Simulation summary

Compound & Space group & Theory & Volumetric elastic modulus [GPa] & Shear elastic modulus [GPa] & Young modulus [GPa] \\
\hline
LBO (LiB3O5) & Pna21 & DFT (r2SCAN) & 88 & 49 & 125 \\
Zr3Si2 & P4/mbm & DFT (r2SCAN) & 138 & 95 & 232 \\
CsCuMgTe$_{2}$ & No. 119 & r2SCAN+rVV10 & 27 & 16 & 40 \\
KCO$_{2}$(NO$_{3}$) & No. 1 & DFT (r2SCAN) & 8 & 5 & 12 \\